Calculated properties

compound & symmetry & theory & remark & largest atomic moment [μB] & magnetisation [T] & size of the spin polarisation at Fermi level [%] & lead of parallel spins over the best other order [meV per magnetic atom] \\
\hline
Cr3Fe2MgO8 & #166 & DFT-r2SCAN & - & 3.48 & 0.00 & 100 & -112 \\
CoTa3Te & #129 & r2SCAN+rVV10 & the magnetic order is undecided & 1.74 & 0.24 & 9 & 2 \\